Simulation summary

crystal, symmetry, method, remark, result
Ra2BaTiS5, "Fmmm, #69", r2SCAN+rVV10, -, ΔE_rxn for S(s) loss 2.12 eV per S atom; weight loss as sulfur in the first decomposition step 1.8 %
NaInS2, "Cm, #8", r2SCAN+rVV10, the crystal is unstable, ΔE_rxn for S(s) loss 1.53 eV per S atom
Tl2ZrSnS4, "C2/c, #15", r2SCAN+rVV10, the crystal is unstable, ΔE_rxn for S(s) loss 1.00 eV per S atom
KCuZrS3, "Cmcm, #63", r2SCAN+rVV10, -, ΔE_rxn for S(s) loss 1.78 eV per S atom; weight loss as sulfur in the first decomposition step 8.3 %
KCuThS3, "Cmcm, #63", DFT-r2SCAN, -, ΔE_rxn for S(s) loss 1.45 eV per S atom; weight loss as sulfur in the first decomposition step 3.7 %
LaScS3, "Pnma, #62", r2SCAN+rVV10, -, ΔE_rxn for S(s) loss 2.63 eV per S atom; weight loss as sulfur in the first decomposition step 2.9 %